First-principles data

[r2SCAN] GaGe2Bi [I-42d], (110) surface, 8.5 Å film: surface formation energy = 0.68 J m⁻²
[r²SCAN+SOC] cubic Zn2HfMg [No. 225], In_Zn, 1/16 substitution: substitution energy E_sub = 0.53 eV
[AM05] hexagonal Ga3Ta2Hf3 [No. 193], Ge_Ga, 1/12 substitution (remark: doubtful: it includes the strain energy of another functional's geometry): substitution energy E_sub = -0.78 eV
[BEEF-vdW] hexagonal scandium monotelluride [No. 194], Mn_Sc, 1/16 substitution (remark: doubtful: it includes the strain energy of another functional's geometry): substitution energy E_sub = 1.81 eV
[SevenNet-0 (machine-learned potential)] TiCoGeSi [Pmn21]: formation enthalpy = -0.44 eV atom⁻¹
[r2SCAN] rhombohedral Al4Cu3(11-20) slab [No. 166], 7.0 Å thick film: surface formation energy = 1.22 J m⁻²
[r²SCAN+rVV10] tetragonal CdCs3H5 [No. 140], Cu_Cd, 1/4 substitution: total magnetic moment per cell = 0.964 μ_B, largest local spin magnetic moment μ_spin = 0.364 μ_B
[r²SCAN+rVV10] Sc9Al3N2 [P-3m1], neutral Sc vacancy (13-fold site), 28-atom cell, from the pure elements (remark: doubtful: it includes the strain energy of another functional's geometry): formation energy = 2.19 eV